DFT results

Within r2SCAN meta-GGA, the (100) face of AgCuNiSn (No. 31) (film 4.5 angstroms in thickness) (remark: doubtful: it includes the strain energy of another functional's geometry) is found to have an E_surf of 1.00 J/m².